Calculated properties

## Ru (No. 194), Sn impurity on the (0001) surface, unreconstructed, with the A step (close-packed, with a square microfacet), on the vicinal (01-19) surface with terraces 10.5 Å wide on average, between A and B steps in turn, one Sn per 8.1 Å of step, with Sn as an adatom on the terrace, in an hcp hollow
DFT-PBEsol results
remark: converged only to about 0.04 eV
work function minus that of the bare surface: -0.09 eV

## Cu (Fm-3m), solute Sn on the (100) surface, unreconstructed, with the step along [011], on the vicinal (9 -1 1) surface with terraces 11.4 Å wide, one Sn per 7.6 Å of step, with Sn as an adatom on the terrace
DFT-PBEsol results
remark: converged only to about 0.04 eV
work function minus that of the bare surface: -0.08 eV